{"formula": "TiNF (titanium nitride fluoride)", "sg": "F-43m, #216", "xc": "LDA", "computed lowest direct bandgap [eV]": 2.223}